r²SCAN gives aluminum substituting for zinc (Al_Zn) (3-fold site) in rhombohedral MgZn2WO6 [R3] (on 1 of 8 sublattice sites) an a-axis lattice constant of 5.137 angstrom, a c-axis lattice parameter of 13.86 angstrom, a ⟨dNN⟩ (dopant site, 3-fold coordination) of 1.865 angstrom and a relative change in mean atomic volume of -0.817 %. HSE gives the tetragonal Hf5Pd3(110) surface [P4/mmm] (11.4 Å thick film) a density of electronic states g(E) within roughly 0.2 eV on either side of the Fermi level of 0.568 states/eV per atom.